Q: What does DFT (PBEsol) give for Mn2Rh2Sb (P4/nmm)?
A: The ΔEf is -0.1 eV/atom.

Task: estimate the r2SCAN+rVV10 result for AlZn3CuSr4Na2Si5 (R3m).
Answer: ΔEf -0.4 eV/atom

Q: What does HSEsol give for InBiLa2O7 (P4122)?
A: The ΔEf is -2.4 eV/atom.

Q: What does r2SCAN meta-GGA give for Hf15Ca16TeO48 (P1)?
A: The ΔEf is -3.5 eV/atom.

Q: What does r2SCAN+rVV10 give for Al5Mg4BiTe10 (P1)?
A: The ΔEf is -0.7 eV/atom.

Q: What does r2SCAN+rVV10 give for WNa5SbSe8 (P-4)?
A: The ΔEf is -0.8 eV/atom.

Task: estimate the DFT (PBEsol) result for Pt7Ru8ReVSc15 (R3m).
Answer: ΔEf -0.8 eV/atom

Task: estimate the r2SCAN meta-GGA result for Mo6Mg3Rb2O16 (P-3m1).
Answer: ΔEf -2.3 eV/atom

Task: estimate the r2SCAN+rVV10 result for NH4Mo6S12·3NH3 (Pc).
Answer: ΔEf -0.7 eV/atom

Task: estimate the r2SCAN meta-GGA result for Pt3Sb2 (Ibam).
Answer: ΔEf -0.4 eV/atom

Task: estimate the r2SCAN+rVV10 result for Cu2AgSbS4 (I-42m).
Answer: ΔEf -0.3 eV/atom

Task: estimate the r2SCAN+rVV10 result for ScCsO2 (P21/m).
Answer: ΔEf -2.9 eV/atom

Task: estimate the r2SCAN0 result for TaBa3RbO6 (R-3c).
Answer: ΔEf -2.9 eV/atom

Q: What does r2SCAN meta-GGA give for ZrHf2ScC2N2 (Pmma)?
A: The ΔEf is -1.6 eV/atom.

Q: What does r2SCAN+rVV10 give for BiTlCs2S3 (P-1)?
A: The ΔEf is -0.9 eV/atom.

Q: What does r2SCAN meta-GGA give for K24Ir8O33 (Fmm2)?
A: The ΔEf is -1.4 eV/atom.